Relaxed structures from a DFT study of interstitial H near the interface of SiO2 on the polar faces of Al0.25Ga0.75N

They can include metastable forms and reference structures, such as a clean host or a free molecule. Learned potentials proposed many of the starting structures, and made any amorphous part.

A periodic cell (Al20Ga59H7N75O73Si33, charge -1), relaxed in r2SCAN:
267
Lattice="11.4786 0 0 -0.4415 11.4701 0 0.8757 -0.6175 24.9292" pbc="T T T"
N 2.302 8.863 0.433
N 8.552 7.209 0.562
N 4.626 11.089 0.569
N 5.439 7.96 0.702
N 7.244 1.95 0.833
N 9.471 4.198 0.809
N 3.318 5.754 0.803
N 0.19 6.481 0.774
N 7.78 10.364 0.833
N 1.855 0.428 0.882
N 4.182 2.739 0.9
N 1.073 3.418 0.889
N 6.361 5.031 0.928
N 10.764 9.603 0.865
N 10.363 1.169 0.952
Ga 3.757 0.904 1.24
Ga 4.116 9.324 1.195
Ga 6.792 0.135 1.318
Ga 1.958 7.06 1.3
Ga 10.316 7.752 1.274
Ga 7.244 8.54 1.3
Al 1.064 10.086 1.305
Ga 5.952 3.285 1.402
Ga 11.225 4.734 1.42
Ga 8.099 5.482 1.403
Al 5.072 6.209 1.416
Al 9.48 10.886 1.437
Al 0.592 1.686 1.473
Ga 9.011 2.426 1.452
Ga 2.842 3.991 1.451
N 4.124 9.263 3.223
N 1.124 10.013 3.22
N 6.793 0.128 3.286
N 3.741 0.894 3.253
N 0.639 1.676 3.34
N 5.018 6.272 3.334
N 1.994 7.052 3.296
N 10.306 7.763 3.257
N 7.184 8.52 3.271
N 9.46 10.827 3.318
N 8.994 2.439 3.39
N 5.935 3.233 3.384
N 2.839 4.023 3.389
N 11.215 4.723 3.353
N 8.106 5.496 3.366
Ga 1.979 0.366 3.867
Ga 10.341 1.151 3.944
Ga 4.167 2.682 3.926
Al 6.344 5.006 3.894
Al 3.288 5.783 3.925
Ga 0.194 6.525 3.909
Ga 8.545 7.28 3.939
Al 5.445 8.029 3.875
Al 2.41 8.795 3.896
Ga 10.804 9.542 3.878
Ga 7.67 10.311 3.91
Ga 4.587 11.063 3.89
Ga 7.212 1.914 3.96
Ga 1.072 3.458 3.973
Ga 9.436 4.237 3.978
N 1.964 0.371 5.824
N 6.348 5 5.82
N 3.251 5.784 5.835
N 5.439 8.065 5.796
N 2.428 8.771 5.83
N 10.799 9.547 5.831
N 10.343 1.139 5.883
N 7.212 1.868 5.909
N 4.142 2.675 5.885
N 1.022 3.469 5.907
N 9.474 4.237 5.921
N 0.209 6.483 5.888
N 8.549 7.289 5.892
N 7.643 10.344 5.88
N 4.62 11.041 5.877
Al 1.952 7.012 6.437
Al 6.783 0.119 6.479
Ga 3.725 0.872 6.472
Ga 0.642 1.647 6.48
Ga 9 2.42 6.466
Ga 5.921 3.218 6.483
Ga 2.812 3.983 6.459
Al 11.214 4.724 6.477
Ga 8.099 5.492 6.518
Ga 5.038 6.275 6.493
Ga 10.331 7.777 6.48
Ga 7.195 8.544 6.508
Al 4.166 9.291 6.452
Ga 1.081 10.067 6.458
Ga 9.45 10.809 6.455
N 1.953 6.984 8.343
N 6.781 0.131 8.384
N 3.694 0.909 8.437
N 0.674 1.599 8.43
N 8.998 2.404 8.391
N 5.888 3.251 8.449
N 2.836 3.94 8.402
N 11.211 4.692 8.364
N 10.304 7.797 8.431
N 4.203 9.259 8.371
N 1.09 10.122 8.431
N 9.461 10.79 8.398
N 8.059 5.467 8.482
N 5.085 6.27 8.504
N 7.155 8.507 8.479
Al 4.141 2.697 8.941
Ga 2.405 8.787 8.914
Ga 10.333 1.125 8.978
Ga 7.227 1.932 9.024
Ga 1.058 3.412 9.046
Ga 9.439 4.187 9.024
Ga 3.303 5.705 9.032
Ga 0.142 6.487 8.957
Ga 7.679 10.307 9.004
Ga 4.581 11.068 9.027
Al 1.983 0.393 9.055
Al 6.342 4.973 9.133
Ga 8.538 7.262 9.109
Ga 10.804 9.562 9.083
Al 5.443 8.029 9.15
N 4.106 2.745 10.78
N 2.384 8.707 10.848
N 10.322 1.136 10.886
N 9.455 4.118 10.939
N 0.178 6.506 10.888
N 7.714 10.307 10.925
N 2.014 0.408 11.011
N 7.272 1.931 10.982
N 1.014 3.325 10.996
N 3.227 5.738 11.025
N 4.551 11.038 11.02
N 6.335 4.947 11.099
N 8.56 7.257 11.054
N 10.851 9.594 11.088
Al 1.903 6.974 11.177
N 5.362 8.091 11.151
Ga 6.811 0.127 11.52
Ga 3.827 1.021 11.521
Ga 11.219 4.688 11.531
Ga 9.455 10.846 11.532
Al 0.571 1.555 11.57
Al 9.039 2.384 11.56
Ga 5.837 3.097 11.573
Al 3.964 9.349 11.649
Ga 1.202 10.066 11.581
Ga 2.771 3.909 11.655
Ga 8.179 5.42 11.662
Ga 7.238 8.551 11.679
Ga 4.995 6.225 11.805
Ga 10.352 7.756 11.756
O 5.062 1.953 13.023
O 2.666 9.745 13.099
O 11.726 0.963 13.187
H 2.827 3.797 13.174
O 6.955 -0.06 13.292
O 9.315 2.13 13.254
O 11.384 5.138 13.279
H 10.546 7.867 13.273
O 8.685 5.247 13.384
O 7.538 8.912 13.45
O 5.008 6.012 13.633
O 9.098 11.033 13.74
Si 10.303 1.077 13.959
Si 7.513 10.407 14.032
Si 10.073 5.226 14.198
Si 5.189 2.239 14.636
O 3.278 7.666 14.587
Si 2.989 9.245 14.659
O 6.367 3.377 14.765
O 4.381 10.012 14.889
Si 4.144 6.331 14.957
O 3.713 2.683 15.132
O 10.141 3.983 15.227
O 2.996 5.205 15.229
O 10.074 6.532 15.193
O 10.622 1.439 15.499
O 6.918 10.456 15.547
O 5.588 0.981 15.557
O 1.14 3.223 15.668
Si 2.677 3.725 15.806
O 1.838 9.48 15.769
Si 5.368 10.879 15.833
O 7.731 5.546 15.89
Si 11.057 2.936 16.012
Si 7.103 4.034 16.066
O 5.027 6.555 16.34
Si 8.913 6.632 16.298
O 8.563 8.223 16.51
O 10.857 9.581 16.607
O 8.119 2.966 16.731
O 5.899 4.233 17.139
Si 0.908 9.293 17.106
Si 9.411 9.346 17.334
O 4.891 10.497 17.315
O 2.96 3.753 17.374
O 10.612 3.032 17.577
O 8.563 10.706 17.616
Si 5.566 5.727 17.673
O 9.433 6.157 17.755
O 1.016 7.825 17.829
Si 9.053 2.93 18.071
O 1.387 10.413 18.185
O 6.895 6.241 18.496
Si 3.104 4.565 18.743
O 4.358 5.595 18.727
O 9.812 8.859 18.828
Si 8.423 0.005 18.949
O 8.864 1.546 18.859
Si 8.405 5.742 18.947
Si 4.887 10.963 18.863
O 4.416 0.835 19.007
O 1.797 5.49 18.971
O 8.574 4.131 19.052
O 6.844 -0.078 19.158
Si 1.341 7.022 19.233
Si 1.621 -0.447 19.684
O 1.971 1.129 19.742
O 4.403 9.672 19.73
O 3.357 3.363 19.784
O 2.55 7.817 19.938
Si 3.457 1.76 19.957
O 11.134 10.809 20.125
O 11.542 6.876 20.23
Si 9.892 9.791 20.165
O 8.891 6.452 20.306
O 8.597 10.736 20.253
Si 3.229 9.081 20.696
O 2.118 10.267 20.762
Si 10.178 7.096 21.066
O 10.001 8.69 21.313
O 4.036 1.619 21.437
Ga 6.404 3.485 21.997
O 4.984 10.872 22.084
O 3.556 8.54 22.201
Si 5.045 0.912 22.469
O 10.18 6.452 22.565
O 6.361 1.688 22.871
O 6.128 8.588 23.174
O 1.457 7.367 23.301
O 11.584 4.264 23.356
O 2.764 4.756 23.407
O 7.453 6.274 23.397
O 1.474 0.903 23.525
O 10.115 2.033 23.479
O 4.801 6.445 23.507
Si 2.646 8.401 23.549
Ga 5.985 10.335 23.491
O 7.732 10.832 23.483
O 5.236 3.824 23.554
O 8.985 4.48 23.629
O 8.838 8.271 23.632
O 1.982 9.892 23.635
O 10.304 10.409 23.595
Si 9.019 6.639 23.712
O 4.055 0.666 23.78
Ga 1.225 5.621 23.75
Si 6.195 7.186 23.848
Ga 11.2 0.653 23.906
Si 4.245 4.974 23.933
Si 10.313 3.545 23.962
Si 8.859 9.823 23.977
Si 2.642 -0.038 24.056
H 8.137 4.289 24.106
H 8.121 1.337 24.735
H 5.107 2.285 24.814
H 1.97 2.819 24.792
H 11.586 9.05 24.771

A periodic cell (Al20Ga59H7N75O73Si33, charge +1), relaxed in HSE06:
267
Lattice="11.4786 0 0 -0.4415 11.4701 0 0.8757 -0.6175 24.9292" pbc="T T T"
N 2.301 8.842 0.449
N 8.504 7.208 0.494
N 9.383 4.171 0.644
N 4.628 11.063 0.603
N 6.264 4.884 0.704
N 3.298 5.715 0.718
N 0.154 6.454 0.708
N 5.433 7.933 0.695
N 1.894 0.427 0.882
N 10.379 1.144 0.934
N 7.227 1.91 0.874
N 1.031 3.402 0.858
N 10.763 9.582 0.856
N 7.792 10.341 0.86
N 4.139 2.699 0.963
Ga 4.094 9.301 1.229
Ga 3.755 0.847 1.344
Ga 8.037 5.442 1.273
Ga 1.924 7.041 1.278
Ga 10.307 7.737 1.258
Ga 7.217 8.537 1.334
Al 1.062 10.075 1.298
Ga 6.79 0.089 1.376
Ga 9.011 2.388 1.42
Ga 2.788 3.976 1.443
Ga 11.165 4.713 1.355
Al 5.021 6.178 1.375
Al 0.601 1.661 1.477
Ga 5.914 3.164 1.52
Al 9.494 10.865 1.462
N 8.037 5.46 3.232
N 10.279 7.731 3.221
N 4.111 9.231 3.223
N 1.109 9.991 3.208
N 6.778 0.098 3.314
N 3.734 0.862 3.301
N 0.631 1.652 3.331
N 8.978 2.418 3.348
N 11.166 4.699 3.283
N 5.016 6.218 3.267
N 1.976 7.019 3.254
N 7.164 8.495 3.267
N 9.449 10.806 3.324
N 5.914 3.218 3.415
N 2.81 4.005 3.366
Ga 1.955 0.335 3.894
Ga 10.33 1.134 3.946
Ga 9.394 4.218 3.94
Al 6.323 4.985 3.937
Al 3.266 5.756 3.917
Ga 0.168 6.491 3.89
Ga 8.52 7.236 3.909
Al 5.426 7.994 3.875
Al 2.388 8.766 3.893
Ga 10.79 9.513 3.88
Ga 7.665 10.286 3.936
Ga 4.578 11.024 3.937
Ga 7.214 1.881 3.984
Ga 4.124 2.663 3.964
Ga 1.032 3.444 3.959
N 1.942 0.348 5.83
N 6.331 4.982 5.82
N 3.239 5.765 5.812
N 5.419 8.031 5.779
N 2.408 8.746 5.812
N 10.78 9.521 5.818
N 10.322 1.122 5.871
N 7.195 1.848 5.908
N 4.118 2.658 5.892
N 0.997 3.453 5.881
N 9.443 4.224 5.874
N 0.19 6.459 5.851
N 8.527 7.253 5.85
N 7.627 10.317 5.882
N 4.602 11.014 5.891
Al 1.933 6.99 6.43
Al 6.769 0.094 6.496
Ga 3.702 0.848 6.491
Ga 0.621 1.63 6.484
Ga 8.985 2.405 6.471
Ga 5.9 3.196 6.501
Ga 2.784 3.968 6.465
Al 11.187 4.705 6.464
Ga 8.083 5.473 6.53
Ga 5.015 6.256 6.512
Ga 10.308 7.752 6.471
Ga 7.177 8.514 6.507
Al 4.146 9.259 6.46
Ga 1.061 10.04 6.467
Ga 9.436 10.789 6.461
N 11.186 4.673 8.342
N 1.933 6.967 8.326
N 6.764 0.114 8.386
N 3.676 0.891 8.438
N 0.653 1.583 8.42
N 8.981 2.391 8.382
N 5.869 3.234 8.447
N 2.813 3.926 8.394
N 10.281 7.777 8.411
N 4.183 9.237 8.367
N 1.071 10.1 8.425
N 9.443 10.773 8.39
N 8.039 5.45 8.473
N 5.064 6.252 8.497
N 7.138 8.487 8.464
Al 4.119 2.683 8.947
Ga 0.123 6.469 8.947
Ga 2.386 8.766 8.922
Ga 10.313 1.107 8.981
Ga 7.211 1.915 9.031
Ga 1.035 3.396 9.044
Ga 9.419 4.171 9.027
Ga 3.279 5.691 9.037
Ga 7.662 10.288 9.009
Ga 4.564 11.046 9.033
Al 1.96 0.375 9.056
Al 6.323 4.958 9.144
Ga 8.518 7.246 9.113
Ga 10.783 9.543 9.086
Al 5.426 8.014 9.157
N 4.089 2.731 10.78
N 10.302 1.121 10.88
N 9.435 4.109 10.932
N 0.159 6.491 10.867
N 2.362 8.692 10.853
N 7.698 10.296 10.922
N 1.995 0.392 11.003
N 7.256 1.919 10.976
N 0.993 3.313 10.984
N 3.206 5.728 11.016
N 8.538 7.246 11.049
N 4.532 11.026 11.017
N 6.316 4.936 11.101
N 5.346 8.082 11.144
N 10.831 9.584 11.08
Al 1.879 6.959 11.181
Ga 6.796 0.115 11.522
Ga 3.805 1.005 11.505
Ga 11.199 4.676 11.527
Ga 9.436 10.836 11.547
Al 0.55 1.542 11.56
Al 9.024 2.373 11.554
Ga 5.821 3.085 11.58
Ga 1.181 10.054 11.577
Ga 2.75 3.897 11.651
Ga 8.162 5.411 11.668
Ga 10.335 7.742 11.743
Ga 7.221 8.545 11.685
Al 3.944 9.337 11.657
Ga 4.974 6.221 11.803
O 5.064 1.985 13.033
O 2.678 9.726 13.112
O 11.712 0.945 13.172
O 9.316 2.136 13.243
H 2.804 3.789 13.174
O 6.934 -0.071 13.29
O 11.375 5.143 13.263
H 10.544 7.852 13.262
O 8.688 5.25 13.383
O 7.529 8.92 13.451
O 4.972 6.052 13.629
O 9.08 11.043 13.72
Si 10.297 1.082 13.949
Si 7.498 10.411 14.034
Si 10.075 5.231 14.193
Si 5.193 2.263 14.645
O 3.26 7.688 14.649
Si 2.996 9.268 14.69
O 6.368 3.403 14.784
O 4.381 10.037 14.925
Si 4.13 6.35 14.967
O 3.721 2.701 15.15
O 10.155 3.998 15.23
O 2.995 5.215 15.24
O 10.08 6.543 15.181
O 10.625 1.453 15.484
O 5.601 1.006 15.56
O 6.921 10.474 15.555
O 1.148 3.227 15.687
Si 2.681 3.738 15.82
O 1.872 9.537 15.823
O 7.737 5.575 15.905
Si 5.375 10.909 15.851
Si 11.063 2.943 16.008
Si 7.107 4.061 16.075
O 5.034 6.563 16.339
Si 8.932 6.651 16.291
O 8.623 8.244 16.539
O 10.908 9.631 16.665
O 8.126 3.004 16.75
O 5.917 4.255 17.16
Si 0.959 9.377 17.166
O 2.96 3.781 17.39
Si 9.459 9.371 17.362
O 4.906 10.557 17.35
O 10.615 3.038 17.577
O 8.601 10.722 17.646
Si 5.573 5.75 17.668
O 9.45 6.157 17.75
O 1.071 7.924 17.927
Si 9.064 2.946 18.075
O 1.423 10.521 18.24
O 6.904 6.254 18.508
Si 3.118 4.596 18.748
O 4.373 5.624 18.733
O 8.869 1.574 18.883
Si 8.413 5.752 18.918
O 9.858 8.891 18.864
Si 4.93 10.995 18.9
Si 8.463 0.024 18.967
O 1.813 5.524 18.993
O 4.479 0.869 19.104
O 8.582 4.14 19.089
O 6.893 -0.083 19.193
Si 1.376 7.05 19.282
Si 1.681 -0.392 19.761
O 3.383 3.413 19.806
O 4.445 9.714 19.791
O 2.097 1.156 19.971
O 2.597 7.79 20.035
Si 3.579 1.835 20.059
Si 9.945 9.833 20.187
O 11.19 10.846 20.196
O 8.898 6.436 20.304
O 11.566 6.876 20.283
O 8.658 10.783 20.28
Si 3.266 9.091 20.716
O 2.141 10.246 20.81
Si 10.17 7.122 21.041
O 10.02 8.704 21.326
O 4.346 1.871 21.482
O 5.796 -0.273 22.104
O 3.639 8.654 22.249
H 8.867 4.281 22.286
Si 5.247 1.145 22.573
O 10.053 6.457 22.568
O 8.783 3.965 23.198
O 5.296 4.173 23.199
O 11.456 4.344 23.236
O 6.167 8.632 23.175
O 6.459 1.93 23.336
O 2.737 4.738 23.349
O 1.531 7.356 23.265
O 10.283 1.911 23.357
O 7.444 6.249 23.427
O 1.584 0.905 23.526
O 4.714 6.599 23.545
Ga 6.026 10.368 23.545
O 8.201 -0.522 23.605
Si 2.695 8.405 23.558
O 8.716 8.391 23.565
O 10.344 10.354 23.627
O 4.155 0.674 23.746
Ga 1.194 5.62 23.69
Si 8.968 6.838 23.707
O 2.024 9.892 23.684
Si 10.319 3.422 23.812
Ga 6.9 3.672 23.78
Ga 11.334 0.568 23.894
Si 4.188 5.09 23.851
Si 6.172 7.233 23.853
Si 8.867 9.905 24.029
Si 2.748 -0.036 24.057
H 8.057 1.235 24.782
H 1.947 2.754 24.765
H 11.584 9.058 24.766
H 5.067 2.086 24.878

A periodic cell (Al20Ga59H7N75O73Si33, charge +1), relaxed in HSE06:
267
Lattice="11.4786 0 0 -0.4415 11.4701 0 0.8757 -0.6175 24.9292" pbc="T T T"
N 2.337 8.846 0.436
N 8.557 7.247 0.522
N 4.647 11.093 0.597
N 9.419 4.202 0.683
N 0.206 6.452 0.721
N 5.449 7.973 0.726
N 7.25 1.963 0.844
N 3.353 5.74 0.786
N 10.799 9.611 0.845
N 1.934 0.445 0.864
N 10.408 1.17 0.933
N 4.189 2.739 0.921
N 1.081 3.416 0.871
N 7.808 10.385 0.853
N 6.332 5.066 0.961
Ga 10.363 7.758 1.25
Ga 4.117 9.338 1.237
Ga 3.789 0.888 1.333
Ga 1.954 7.057 1.292
Ga 7.255 8.572 1.342
Al 1.101 10.092 1.288
Ga 6.811 0.135 1.364
Ga 9.046 2.429 1.423
Ga 11.196 4.715 1.365
Ga 8.159 5.507 1.371
Al 0.633 1.677 1.472
Ga 5.95 3.24 1.476
Ga 2.829 3.994 1.477
Al 5.016 6.29 1.508
Al 9.52 10.893 1.451
N 10.319 7.76 3.222
N 4.14 9.267 3.234
N 1.144 10.019 3.201
N 6.805 0.137 3.304
N 3.766 0.902 3.29
N 0.663 1.674 3.328
N 11.206 4.719 3.3
N 8.096 5.5 3.309
N 2.007 7.047 3.271
N 7.196 8.529 3.28
N 9.48 10.83 3.317
N 9.009 2.446 3.354
N 5.949 3.263 3.387
N 2.847 4.031 3.391
N 5.032 6.275 3.363
Ga 1.989 0.363 3.891
Ga 10.36 1.157 3.944
Ga 0.199 6.515 3.898
Ga 8.563 7.283 3.938
Al 5.46 8.047 3.916
Al 2.418 8.795 3.903
Ga 10.824 9.541 3.877
Ga 7.694 10.325 3.935
Ga 4.607 11.063 3.935
Ga 7.241 1.922 3.977
Ga 4.17 2.696 3.967
Ga 1.065 3.463 3.97
Ga 9.44 4.238 3.969
Al 6.361 5.021 3.961
Al 3.285 5.787 3.957
N 1.972 0.373 5.828
N 6.36 5.006 5.84
N 3.259 5.788 5.843
N 5.45 8.068 5.809
N 2.435 8.771 5.823
N 10.809 9.546 5.819
N 10.351 1.145 5.871
N 7.221 1.877 5.905
N 4.152 2.684 5.895
N 1.026 3.473 5.891
N 9.477 4.243 5.899
N 0.216 6.482 5.863
N 8.559 7.288 5.875
N 7.655 10.348 5.883
N 4.628 11.044 5.89
Al 1.955 7.016 6.446
Al 6.795 0.123 6.496
Ga 3.729 0.874 6.494
Ga 0.648 1.651 6.49
Ga 9.012 2.424 6.476
Ga 5.93 3.22 6.512
Ga 2.811 3.987 6.477
Al 11.219 4.727 6.478
Ga 8.115 5.499 6.54
Ga 5.042 6.283 6.524
Ga 10.341 7.78 6.485
Ga 7.209 8.548 6.524
Al 4.171 9.291 6.471
Ga 1.088 10.067 6.472
Ga 9.465 10.813 6.464
N 1.954 6.988 8.339
N 6.786 0.135 8.387
N 3.698 0.912 8.439
N 0.677 1.602 8.426
N 9.004 2.407 8.388
N 2.836 3.944 8.403
N 11.212 4.693 8.355
N 10.31 7.798 8.424
N 4.205 9.261 8.375
N 1.094 10.123 8.429
N 9.469 10.791 8.394
N 5.893 3.253 8.455
N 8.064 5.47 8.482
N 5.087 6.273 8.506
N 7.163 8.509 8.477
Ga 2.407 8.788 8.925
Ga 10.338 1.125 8.987
Ga 7.234 1.934 9.036
Al 4.141 2.701 8.952
Ga 9.443 4.188 9.031
Ga 3.302 5.71 9.042
Ga 0.145 6.487 8.963
Ga 7.687 10.311 9.012
Ga 4.585 11.07 9.037
Al 1.984 0.395 9.068
Ga 1.058 3.413 9.053
Al 6.346 4.978 9.148
Ga 8.545 7.265 9.119
Ga 10.808 9.564 9.096
Al 5.448 8.034 9.161
N 4.106 2.747 10.781
N 2.382 8.708 10.849
N 10.321 1.134 10.885
N 9.453 4.122 10.936
N 0.18 6.504 10.885
N 7.717 10.311 10.924
N 2.016 0.409 11.015
N 7.271 1.932 10.983
N 1.01 3.327 10.994
N 3.224 5.743 11.019
N 4.548 11.041 11.017
N 6.331 4.948 11.102
N 8.561 7.256 11.054
N 5.363 8.094 11.147
N 10.854 9.597 11.09
Al 1.901 6.976 11.183
Ga 6.811 0.126 11.518
Ga 3.827 1.024 11.528
Ga 11.215 4.688 11.538
Al 0.569 1.555 11.57
Al 9.041 2.386 11.557
Ga 5.835 3.097 11.575
Ga 2.768 3.911 11.649
Al 3.962 9.35 11.646
Ga 1.203 10.068 11.595
Ga 9.456 10.848 11.55
Ga 8.176 5.421 11.665
Ga 7.24 8.555 11.676
Ga 4.99 6.231 11.805
Ga 10.355 7.757 11.756
O 5.043 1.953 13.019
O 2.645 9.733 13.1
O 11.72 0.958 13.182
O 9.32 2.138 13.246
H 2.824 3.799 13.171
O 6.939 -0.069 13.286
O 11.356 5.137 13.282
H 10.558 7.861 13.277
O 8.665 5.23 13.386
O 7.546 8.918 13.44
O 4.978 6.035 13.63
O 9.088 11.043 13.711
Si 10.299 1.083 13.949
Si 7.508 10.408 14.018
Si 10.049 5.217 14.201
Si 5.154 2.224 14.635
O 3.231 7.655 14.603
Si 2.962 9.235 14.664
O 6.325 3.364 14.781
O 4.361 9.988 14.885
Si 4.108 6.326 14.951
O 3.677 2.661 15.127
O 10.121 3.986 15.242
O 2.973 5.187 15.208
O 10.035 6.527 15.189
O 5.553 0.96 15.543
O 10.604 1.438 15.492
O 6.912 10.454 15.531
O 1.111 3.216 15.686
Si 2.648 3.714 15.791
O 1.819 9.478 15.784
Si 5.358 10.862 15.807
O 7.689 5.539 15.897
Si 11.029 2.93 16.019
Si 7.064 4.026 16.071
O 4.985 6.538 16.341
Si 8.878 6.616 16.292
O 8.541 8.202 16.535
O 10.834 9.569 16.623
O 8.084 2.968 16.743
Si 0.886 9.288 17.112
O 5.872 4.225 17.155
Si 9.389 9.331 17.341
O 4.906 10.47 17.298
O 2.942 3.762 17.358
O 10.57 3.016 17.585
O 8.539 10.687 17.632
Si 5.53 5.721 17.665
O 9.397 6.119 17.748
O 0.99 7.826 17.854
Si 9.015 2.915 18.074
O 1.356 10.405 18.202
O 6.856 6.222 18.511
Si 3.075 4.562 18.724
O 4.333 5.586 18.737
O 9.793 8.849 18.839
Si 4.875 10.941 18.831
O 8.814 1.538 18.874
Si 8.367 5.719 18.925
Si 8.397 -0.011 18.952
O 4.392 0.809 18.962
O 1.767 5.475 18.98
O 8.514 4.104 19.083
O 6.819 -0.095 19.18
Si 1.307 7.003 19.238
Si 1.605 -0.468 19.699
O 4.381 9.668 19.722
O 1.972 1.103 19.785
O 3.335 3.35 19.758
Si 3.455 1.75 19.904
O 2.516 7.782 19.966
O 11.51 6.841 20.249
Si 9.872 9.782 20.166
O 11.126 10.784 20.166
O 8.848 6.407 20.306
O 8.586 10.736 20.261
Si 3.212 9.056 20.671
O 2.108 10.241 20.771
Si 10.128 7.077 21.041
O 9.96 8.664 21.308
O 4.135 1.656 21.361
O 5.142 10.922 22.076
O 3.599 8.558 22.183
Si 5.12 0.939 22.364
O 10.074 6.457 22.576
O 6.502 1.735 22.669
Ga 7.077 3.366 22.951
O 6.145 8.589 23.19
O 11.457 4.332 23.289
O 1.568 7.293 23.291
O 10.259 1.927 23.388
O 8.703 3.944 23.368
O 2.86 4.641 23.416
O 1.603 0.895 23.511
O 5.51 4.006 23.536
O 7.485 6.246 23.486
O 4.818 6.472 23.505
Si 2.707 8.379 23.535
Ga 6.003 10.322 23.541
O 8.165 -0.541 23.571
O 8.733 8.389 23.594
O 10.331 10.395 23.61
O 4.181 0.714 23.718
Ga 1.274 5.537 23.704
Si 9.007 6.828 23.723
O 2.085 9.89 23.658
Si 10.225 3.463 23.806
Ga 11.343 0.607 23.888
Si 4.313 5 23.939
Si 6.211 7.204 23.884
Si 2.776 -0.03 24.042
Si 8.865 9.919 24.014
H 8.15 1.27 24.754
H 5.046 2.166 24.837
H 2.002 2.782 24.778
H 11.611 9.082 24.756
H 7.189 4.58 24.886
